Simulation summary

Crystal; Space group; System; Theory; Energy of substitution [eV]
MoCuAl4; P4/mmm; Cr substituting for Mo, 1 in 4; MACE-MPA-0 (machine-learned potential); 0.4